According to r²SCAN, stannite-type copper cadmium tin selenide (face: (0 0 1)) has an average surface energy of the equilibrium crystal shape of 0.39 J/m², a fraction of the Wulff shape covered by the predominant {hkl} family of 30 %, a Wulff shape flatness of 1.61, an elongation of the equilibrium crystal shape of 1, a sphericity of the Wulff shape of 0.91 and a nanoparticle formation energy (size 5 nm) of -0.372 eV atom⁻¹. At the r2SCAN+rVV10 level, Ti$_2$Ge (titanium germanide) [I4/mmm] shows an average surface energy of the equilibrium crystal shape of 2.02 J/m², a fraction of the Wulff shape covered by the predominant {hkl} family of 46 %, a Wulff shape flatness of 1.04, an elongation of the equilibrium crystal shape of 1, a sphericity of the Wulff shape of 0.94 and a nanoparticle formation energy (size 5 nm) of -0.406 eV atom⁻¹. According to r²SCAN, Hf2Co2Zn [P4/mbm] has an average surface energy of the equilibrium crystal shape of 1.965 J/m², a fraction of the Wulff shape covered by the predominant {hkl} family of 26 %, a Wulff shape flatness of 1.01, an elongation of the equilibrium crystal shape of 1, a sphericity of the Wulff shape of 0.97 and a nanoparticle formation energy (size 5 nm) of 0.005 eV atom⁻¹. At the r2SCAN+rVV10 level, ZnBeTe$_2$ (zinc beryllium telluride) [I-42d] shows an average surface energy of the equilibrium crystal shape of 0.50 J/m², a fraction of the Wulff shape covered by the predominant {hkl} family of 66 %, a Wulff shape flatness of 1, an elongation of the equilibrium crystal shape of 1, a sphericity of the Wulff shape of 0.905 and a nanoparticle formation energy (size 5 nm) of -0.387 eV atom⁻¹.